- GeNb3S6 (No. 193): r2SCAN+rVV10, from the optical spectrum plasma frequency of the conduction electrons 2.39 eV
- Li3Hg (No. 225): r2SCAN, from the optical spectrum plasma frequency of the conduction electrons 6.80 eV
- Ba2Rh3Pd (R-3m), wavelength: 633, thickness: 10: PBEsol, from the optical spectrum plasma frequency of the conduction electrons 3.68 eV
- Zr4PdZn (No. 97): r2SCAN, from the optical spectrum plasma frequency of the conduction electrons 3.12 eV
- Nb2Se (No. 129): r2SCAN+rVV10, from the optical spectrum plasma frequency of the conduction electrons 2.97 eV
- LiSnSb (No. 216), wavelength: 210, thickness: 10: r2SCAN, from the optical spectrum plasma frequency of the conduction electrons 2.91 eV
- YMgPt2 (Fm-3m): r2SCAN, from the optical spectrum plasma frequency of the conduction electrons 6.94 eV
- BaPtGa (Pnma), wavelength: 633, thickness: 10: PBE, from the optical spectrum plasma frequency of the conduction electrons 2.99 eV
- Nb3SiB5 (P-62m): r2SCAN, from the optical spectrum plasma frequency of the conduction electrons 6.37 eV
- ScZrP (No. 62), wavelength: 633, thickness: 10: PBEsol, from the optical spectrum plasma frequency of the conduction electrons 1.92 eV
- YRuP (No. 129), wavelength: 450, thickness: 10: PBEsol, from the optical spectrum plasma frequency of the conduction electrons 3.06 eV
- half-Heusler MgPtSb: r2SCAN+rVV10, from the optical spectrum plasma frequency of the conduction electrons 6.32 eV
- CuSe (No. 129): r2SCAN+rVV10, from the optical spectrum plasma frequency of the conduction electrons 4.83 eV
- ZrNiAl (No. 189), wavelength: 633, thickness: 10: r2SCAN, from the optical spectrum plasma frequency of the conduction electrons 2.92 eV
- PbTaS2 (P63/mmc): r2SCAN, from the optical spectrum plasma frequency of the conduction electrons 4.74 eV
- PdInSn (No. 62): r2SCAN, from the optical spectrum plasma frequency of the conduction electrons 6.29 eV